Calculated properties

## isolated slab with 5 metal-atom layers built from bulk P21/c Hf0.5Zr0.5O2 in the (111) orientation, alternating planes of hafnium and zirconium, uptake of 3 HCl per 49 Å² cell on each face
r²SCAN+rVV10 results
remark: not checked against measurements
mean bond length of Cl bound to 1 cation (at the surface): 2.48 Å
mean Bader charge of Cl bound to 1 cation (at the surface): -0.66 e
mean bond length of O bound to 3 cations (at the surface): 2.09 Å
mean Bader charge of O bound to 3 cations (at the surface): -1.30 e
mean bond length of O bound to 4 cations (at the surface): 2.20 Å
mean Bader charge of O bound to 4 cations (at the surface): -1.35 e

## Pca2_1 HfO2 (101) slab in vacuum (8 cation layers), polar axis along c, 3 HCl adsorbed on each surface per 36 Å² cell
r²SCAN+rVV10 results
remark: not checked against measurements; it may have no barrier to the lower form; only metastable
mean bond length of Cl bound to 1 cation (at the polarization's negative face): 2.46 Å
mean Bader charge of Cl bound to 1 cation (at the polarization's negative face): -0.66 e
mean bond length of Cl bound to 2 cations (at the polarization's negative face): 2.57 Å
mean Bader charge of Cl bound to 2 cations (at the polarization's negative face): -0.66 e
mean bond length of O bound to 3 cations (at the polarization's negative face): 2.09 Å
mean Bader charge of O bound to 3 cations (at the polarization's negative face): -1.30 e